{"compound": "Sn6CuAu2Ni3", "space_group": "P-3m1", "method": "PBE", "theoretical band gap [eV]": 0.0}